Task: estimate the r2SCAN+rVV10 result for layered hexagonal phase of GaN containing calcium at 4.17% and hafnium at 4.17% of the cation sites, constrained to stay flat (cell and ions relaxed to zero stress, single Ga₄₄Ca₂Hf₂N₄₈ SQS cell).
Answer: effective coordination number of Ga 3.6, mean bond length of Ga 1.952 Å, effective coordination number of Ca 4.6, mean bond length of Ca 2.249 Å, effective coordination number of Hf 4.6 and mean bond length of Hf 2.089 Å

Q: What does r2SCAN+rVV10 give for layered hexagonal phase of GaN containing calcium at 25% and tantalum at 12.5% of the cation sites, constrained to stay flat (cell and ions relaxed to zero stress, single Ga₃₀Ca₁₂Ta₆N₄₈ SQS cell)?
A: The effective coordination number of Ga is 3.9, the mean bond length of Ga is 2.005 Å, the effective coordination number of Ta is 4.2, the mean bond length of Ta is 2.004 Å, the effective coordination number of Ca is 4.8 and the mean bond length of Ca is 2.291 Å.

Task: estimate the r2SCAN+rVV10 result for rock salt GaN with Nd on 4.17% of the cation sites (stress-free, one quasi-random Ga46Nd2N48 cell).
Answer: effective coordination number of Ga 5.8, mean bond length of Ga 2.114 Å, effective coordination number of Nd 6.0, mean bond length of Nd 2.338 Å, effective coordination number of N 5.8 and mean bond length of N 2.119 Å

Q: What does r2SCAN+rVV10 give for Ga,Sc-codoped polar orthorhombic (Pca2_1) Hf₀.₅Zr₀.₅O₂ with Ga on 3.12% and Sc on 3.12% of the cation sites and compensating vacancies on 1.56% of the O sites (cell and ions relaxed to zero stress, single Hf₁₅Zr₁₅GaScO₆₃ SQS cell)?
A: The effective coordination number of Ga is 4.4, the mean bond length of Ga is 1.935 Å, the effective coordination number of Hf is 6.7, the mean bond length of Hf is 2.132 Å, the effective coordination number of Zr is 6.6 and the mean bond length of Zr is 2.138 Å.

Task: estimate the r2SCAN+rVV10 result for cubic zinc-blende GaN with 16.7% of the cations substituted by Gd (cell and ions relaxed to zero stress, single Ga₄₀Gd₈N₄₈ SQS cell).
Answer: effective coordination number of Ga 4.0, mean bond length of Ga 1.961 Å, effective coordination number of Gd 4.0, mean bond length of Gd 2.237 Å, effective coordination number of N 3.7 and mean bond length of N 1.980 Å

Q: What does r2SCAN+rVV10 give for anatase TiO₂:Ga,Ta (1 Ga and 1 Ta at Ti sites, 16-formula-unit cell) (stress-free Pmm2 phase, lowest-energy configuration sampled) (remark: not checked against measurements)?
A: The effective coordination number of Ga is 5.9, the largest displacement of Ga from its ideal site is 0.00 Å, the mean bond length of Ta is 1.967 Å, the shortest bond of Ta is 1.939 Å, the effective coordination number of Ta is 5.9 and the largest displacement of Ta from its ideal site is 0.00 Å.

Q: What does r2SCAN+rVV10 give for rock salt GaN with Zn on 25% of the cation sites and Ti on 25% of the cation sites (stress-free, one quasi-random Ga24Zn12Ti12N48 cell)?
A: The effective coordination number of Ga is 5.9, the mean bond length of Ga is 2.105 Å, the effective coordination number of Ti is 5.4, the mean bond length of Ti is 2.062 Å, the effective coordination number of Zn is 5.9 and the mean bond length of Zn is 2.185 Å.

Task: estimate the r2SCAN+rVV10 result for Ga-doped tetragonal (P42/nmc) ZrO₂ with Ga on 6.25% of cation sites and compensating vacancies on 1.56% of O sites (epitaxially strained to the (001) plane of the polar phase at +1% biaxial strain, in its own lowest-energy orientation, single Zr₃₀Ga₂O₆₃ SQS) (remark: the tetragonal cell is distorted, and is tetragonal only on average).
Answer: effective coordination number of Ga 4.0, mean bond length of Ga 1.877 Å, effective coordination number of Zr 6.2, mean bond length of Zr 2.137 Å, effective coordination number of O 3.0 and mean bond length of O 2.120 Å

Task: estimate the r2SCAN+rVV10 result for monoclinic ZrO₂, space group P21/c, with Ga on 3.12% and Nb on 3.12% of cation sites (cell and ions relaxed to zero stress, single Zr₃₀GaNbO₆₄ SQS cell).
Answer: effective coordination number of Ga 5.7, mean bond length of Ga 2.024 Å, effective coordination number of Zr 6.7, mean bond length of Zr 2.139 Å, effective coordination number of Nb 6.4 and mean bond length of Nb 2.038 Å

Task: estimate the r2SCAN+rVV10 result for wurtzite GaN doped with 33.3% In on the cation sites ((0001) epitaxial film, 0% biaxial strain, alloy modeled by one Ga₃₂In₁₆N₄₈ SQS).
Answer: effective coordination number of Ga 4.0, mean bond length of Ga 1.960 Å, effective coordination number of In 4.0, mean bond length of In 2.130 Å, effective coordination number of N 3.8 and mean bond length of N 2.000 Å

Q: What does r2SCAN+rVV10 give for wurtzite GaN doped with 33.3% Y on the cation sites ((0001) epitaxial film, -3% biaxial strain, alloy modeled by one Ga₃₂Y₁₆N₄₈ SQS)?
A: The effective coordination number of Ga is 4.0, the mean bond length of Ga is 1.954 Å, the effective coordination number of Y is 4.0, the mean bond length of Y is 2.214 Å, the effective coordination number of N is 3.6 and the mean bond length of N is 2.000 Å.

Task: estimate the r2SCAN+rVV10 result for layered hexagonal phase of GaN containing zinc at 8.33% and niobium at 4.17% of the cation sites, constrained to stay flat (cell and ions relaxed to zero stress, single Ga₄₂Zn₄Nb₂N₄₈ SQS cell).
Answer: effective coordination number of Ga 3.5, mean bond length of Ga 1.938 Å, effective coordination number of Zn 3.3, mean bond length of Zn 1.991 Å, effective coordination number of Nb 3.9 and mean bond length of Nb 1.972 Å